Computed values

Formula & Space group & Method & Result & expt. \\
\hline
orthorhombic silicon(IV) sulfide & Ibam & r2SCAN+rVV10 & density 2.10 g/cm³; energy above competing phases 7 meV/atom; cohesive energy 4.40 eV/atom & density 2020 kg/m³ (298 K), cohesive energy 4.21 eV per atom (heats of formation) \\
trifluorosilanol (Si(OH)F3) & P-1 & r2SCAN+rVV10 & formation energy -2.8 eV/atom & - \\